HSE06 gives intermetallic Y3Zn2CdIn6 (space group C2/m, #12) (+2% strain applied along the [010] axis) a volume per atom of 23.4 Å³/atom.
r²SCAN predicts that CsCl-type RuSi has an electron-phonon coupling parameter of 0.147 and an electron mean free path at 300 K of 45.19 nm.
GGA-PBEsol gives Sn5Si2C (space group P3m1, #156) a volume per atom of 25.8 Å³/atom.
optPBE-vdW predicts that Rb2NaZrOF5 (space group I4mm, #107) has a calculated E_gap of 5.04 eV.
optB88-vdW predicts that intermetallic Ta3W2Ru (space group P4/mmm, #123) has a density of electronic states g(E) within roughly 0.2 eV on either side of the Fermi level of 0.547 states/eV per atom.
GGA-PBEsol gives intermetallic La2Ag3Al (space group Cm, #8) a density of electronic states g(E) within roughly 0.2 eV on either side of the Fermi level of 0.753 states/eV per atom, a modulus of rigidity (Hill average) of 19.82 GPa, an E_Hill of 54.24 GPa, an isotropically averaged Drude plasma energy of 2.809 eV, a ⟨ρλ⟩ (orientational average) of 22.07 10⁻¹⁶ Ω m² and a Voigt-Reuss-Hill Poisson ratio ν_VRH of 0.368.
B1WC predicts that Ba2Tl2O5 (space group Ima2) (-1.2% biaxial strain in the (001) plane) has a calculated E_gap of 0.00 eV.
HSE06 gives intermetallic Ti2Ir (space group I4/mmm, #139) a lowest q = 0 optical phonon frequency ν_opt (minus sign if imaginary) of 180.0 1/cm.
LDA predicts that MgAg2GeO4 (space group I-4) has a volume per atom of 13.1 Å³/atom.
PET-MAD-S 1.6+D3(BJ) (machine-learned potential) predicts that CdHgSeTe (space group I2_12_12_1, #24) has a lowest q = 0 optical phonon frequency ν_opt (minus sign if imaginary) of 21.27 1/cm.
r²SCAN+rVV10 predicts that tin nitride (SnN) (space group P-62m, #189) has a calculated E_gap of 0.00 eV.
optPBE-vdW gives niobium arsenide (NbAs2) (space group C2/m, #12) (biaxially strained by +1.5% in the (001) plane, cell otherwise fixed) an elastic strain energy of 7.216 meV/atom and a mean in-plane stress (negative in compression) of 4.141 GPa.
GGA-PBEsol gives hafnium cobalt palladium germanide (Hf2CoPdGe2) (space group P3m1, #156) a formation enthalpy of -0.73 eV/atom.
SCAN predicts that rubidium calcium zinc fluoride (Rb2CaZnF6) (space group Fm-3m, #225) (remark: doubtful: it includes the strain energy of another functional's geometry) has a formation enthalpy of -3.29 eV/atom.
LDA gives indium gallium aluminum arsenide (InGaAl3As5) (space group R3m, #160) a volume per atom of 23.3 Å³/atom.
GFN1-xTB (tight binding) gives Ga9NAs8 (space group P31m, #157) (biaxial ε∥ = +0.8%, (10-10) plane) an elastic strain energy of 1.027 meV/atom and a mean in-plane stress (negative in compression) of 0.915 GPa.